DFT results

1. Si(100)-(2×1), with one H on each dimer atom, then modified (added HCl: 0.8 per nm²), recoil ejection of H from the surface, kick along the outward normal to the H atom, which has 1 H-Si bond to the surface and lies 0.49 Å below the highest atom, 1.18 nm² cell at 0 K: RPBE on r²SCAN geometries (remark: the same calculation in r2SCAN missed its lab check on differences between elements' cohesive energies) vertical dissociation energy for removing a neutral hydrogen atom at fixed geometry 3.35 eV